Calculated properties

We ran r2SCAN+rVV10 on CsCl-type CsI in Pm-3m and found that its formation energy is -1.8 eV/atom. In experiments on it, the formation enthalpy is -336.7 kJ/mol, or -1.745 eV/atom (B2, 298 K). We ran PBE on CoFeSc2O6 in No. 146 and found that its formation energy is -2.3 eV/atom.